compound, space group, system, theory, result
TiBi2, "Fddd, #70", -, OFR2, density of states within about 0.4 eV of the Fermi level 0.577 states/eV per atom
YCu4P2, "P4_2/mnm, #136", -, OFR2, density of states within about 0.4 eV of the Fermi level 0.277 states/eV per atom
Mn2Co21B6, Fm-3m, "Ga substituting for B, 1 in 6", HISS, density of states within about 0.4 eV of the Fermi level 0.152 states/eV per atom; spin polarisation near the Fermi level 14.31 %; net spin moment of the cell 45 μB; largest spin moment on one atom 4.090 μB
Ti3CrAl2C2, P3m1, -, SCAN+rVV10, density of states within about 0.4 eV of the Fermi level 0.464 states/eV per atom
Hf2TaNb3C6, "P-3m1, #164", "neutral Ta_{Hf}, 36-atom host supercell", PBEsol, density of states within about 0.4 eV of the Fermi level 0.312 states/eV per atom
Heusler FeCo2Ga, -, -, LDA, density of states within about 0.4 eV of the Fermi level 0.694 states/eV per atom; spin polarisation near the Fermi level -35.01 %; largest spin moment on one atom 2.579 μB
Y4AsPSe2, "P2/m, #10", "neutral V_{Y} (next to 1 As, 2 P and 3 Se), 32-atom host supercell", HISS, density of states within about 0.4 eV of the Fermi level 0.235 states/eV per atom
Sr4Ni4Sb3AsN2, "P1, #1", -, WC, density of states within about 0.4 eV of the Fermi level 0.599 states/eV per atom
Hf6MnAs2, "P-62m, #189", "P_{As}, substituted fraction x = 1/6", HSE06, density of states within about 0.4 eV of the Fermi level 0.437 states/eV per atom; spin polarisation near the Fermi level 17.61 %; net spin moment of the cell 10.49 μB; largest spin moment on one atom 3.527 μB
YRhPt, "Imma, #74", "neutral Y_{Pt}, 36-atom host supercell", r²SCAN+SOC, density of states within about 0.4 eV of the Fermi level 0.679 states/eV per atom
NiAl7, Fm-3m, -, PBEsol, density of states within about 0.4 eV of the Fermi level 0.433 states/eV per atom
Ru3Ir, "P-6m2, #187", "Ni_{Ru} (next to 3 Ir and 9 Ru), substituted fraction x = 1/27", r²SCAN, density of states within about 0.4 eV of the Fermi level 0.835 states/eV per atom
YScInAl, "F-43m, #216", -, r²SCAN, density of states within about 0.4 eV of the Fermi level 0.514 states/eV per atom
Ca2Mg3Y, "P4/mmm, #123", "Zn_{Mg} (14-fold site), substituted fraction x = 1/12", HSE06, density of states within about 0.4 eV of the Fermi level 0.715 states/eV per atom
Nb4SnC2S, "P-6m2, #187", "neutral C_{S}, 32-atom host supercell", r²SCAN+rVV10, density of states within about 0.4 eV of the Fermi level 0.430 states/eV per atom
La2Pt3HfGe4, P-4m2, "Al substituting for Pt (4-fold site), 16.7% Al", HISS, density of states within about 0.4 eV of the Fermi level 0.321 states/eV per atom